DFT results

crystal	space group	functional	formation enthalpy [eV per atom]
AgSn5As4	I4/mmm	r²SCAN	0.0